compound & symmetry & functional & result \\
\hline
Cs2PuSe3 & C2/c & r2SCAN+rVV10 & volume per atom 40 Å³ per atom \\
C16H12N8Zn & C2/c & r2SCAN+rVV10 & principal EFG component V$_{zz}$ at the Zn site -4.69 ×10²¹ V/m²; η$_{Q}$(Zn) 0.15; Zn quadrupolar coupling constant C$_{Q}$ (absolute value) 13.8 MHz; highest Zn NQR frequency 4.13 MHz \\
Ba$_{5}$Bi$_{4}$ & No. 64 & r2SCAN+rVV10 & splitting of the top two valence bands 0.40 eV \\
CrTeI & Pmmn & r2SCAN+rVV10 & relative change in magnetic moment per unit volumetric strain, (dM/M)/(dV/V) 0.14; bulk modulus 18.7 GPa \\
CsTiSeS2 & P-1 & r2SCAN+rVV10 & hole effective mass at 5° from the c axis 0.73 m_0; m$_{h}$* at 9° from [1$\bar{1}$0] 2.5 m_0; hole effective mass at 22° from the a* axis 9.2 m_0 \\
Zr$_{3}$Co$_{4}$As$_{4}$ & No. 6 & r2SCAN meta-GGA & PDOS(E$_{F}$) of zirconium 4d orbitals per eV per atom of Zr 0.38; PDOS(E$_{F}$) of cobalt 3d orbitals per eV per atom of Co 0.60; PDOS(E$_{F}$) of arsenic 4s orbitals per eV per atom of As 0.008; PDOS(E$_{F}$) of arsenic 4p orbitals per eV per atom of As 0.079 \\
HfNbSn & No. 129 & r2SCAN meta-GGA & E$_{f}$ -0.3 eV atom⁻¹ \\
Cr$_{3}$CP & No. 63 & r2SCAN meta-GGA & C$_{44}$ 117 GPa; C$_{55}$ 129 GPa; C$_{66}$ 132 GPa \\